First-principles data

Crystal  Case  Functional  Remark  Result
Ru(chd)(CO)2 adsorbed on Ru/Si-terminated CsCl-type RuSi(110)  chd: 1,3-cyclohexadiene  r²SCAN+rVV10//rev-vdW-DF2  the same calculation in rev-vdW-DF2 missed its lab check  E_f (vs. Ru(s), CH4(g), H2O(g), H2(g)) 9.11 eV
Ti(NH)Br4 adsorbed on N/Ti-terminated TiN(100)  -  r²SCAN+rVV10//rev-vdW-DF2  the same calculation in rev-vdW-DF2 missed its lab check  E_f (vs. Ti(s), HBr(g), NH3(g), H2(g)) -9.34 eV
H adatom on Mo(110) already carrying 6.8 N atoms/nm²  surface cell area 1.75 nm²  r²SCAN+rVV10//rev-vdW-DF2  the same calculation in rev-vdW-DF2 missed its lab check on clean surfaces  formation energy referenced to gas-phase H2 -0.66 eV
CCCO adsorbed on Rh(211)  -  rev-vdW-DF2  this method missed its lab check  formation energy E_f with respect to gaseous CH4, H2O and H2 3.78 eV
SiCl3 adsorbed on Si-terminated tetragonal MoSi2(112) precovered with 3.2 CH per nm²  surface cell area 1.24 nm²  RPBE//rev-vdW-DF2  the same calculation in rev-vdW-DF2 missed its lab check on clean surfaces  formation energy E_f with respect to gaseous HCl, SiH4 and H2 -2.76 eV
SiBrCl on Si-terminated Mo3Si(110)  -  RPBE//rev-vdW-DF2  the same calculation in rev-vdW-DF2 missed its lab check  E_form using HCl, SiH4, HBr and H2 gases as references -1.83 eV
Ir(CH3C(O)CC(CH3)O)(CO)2 adsorbed on Ir(111)  -  rev-vdW-DF2  this method missed its lab check  E_f (vs. Ir(s), CH4(g), H2O(g), H2(g)) 7.03 eV
interstitial fluorine in amorphous gallium zinc oxide (Ga:Zn = 1:5)  site where it relaxes to a fluoride ion in the -1 charge state, F coordinated to Ga (1.89 Å) and Zn (2.01 Å), Fermi level at the CBM, relative to ½F2  HSE06 (relaxed in HSE06)  a learned potential made the glass; not checked against measurements; one site in one model  formation energy in charge state -1 -3.58 eV
S on O's site near the interface of amorphous Al2O3 on monolayer MoS2  1.0 Å into the amorphous Al2O3 from interface 1, at a site bonded to 3 Al, Fermi level at the VBM of monolayer MoS2, against orthorhombic S8 and O2 molecules  HSE06+D3(BJ)  one site in one model; includes a wider rearrangement of the stack; not converged with the cell's size; not checked against measurements  defect formation energy in charge state +2 1.44 eV; defect formation energy in charge state +1 2.32 eV
Ni/Si-terminated NiSi(111) with adsorbed CH3CHNHCH3  -  r²SCAN+rVV10//rev-vdW-DF2  the same calculation in rev-vdW-DF2 missed its lab check  formation energy E_f with respect to gaseous CH4, NH3 and H2 1.26 eV
SiBr2Cl adsorbed on the TiSi2 (131) facet terminated by silicon and titanium (C54 structure, a axis shortest, c axis longest)  -  RPBE//rev-vdW-DF2  the same calculation in rev-vdW-DF2 missed its lab check  E_form using HCl, SiH4, HBr and H2 gases as references -3.30 eV
N on O's site in amorphous Ga-Zn oxide (Ga:Zn = 1:2)  at an O site originally bonded to Ga at 1.87 Å, Zn at 1.99 Å, Zn at 2.20 Å, Zn at 2.21 Å, Fermi level at the conduction band minimum, against ½N2 and ½O2  r2SCAN meta-GGA  a learned potential made the glass; not checked against measurements, and a related check on crystals missed; a single hole may be bound too weakly; one site in one model  formation energy in charge state 0 4.14 eV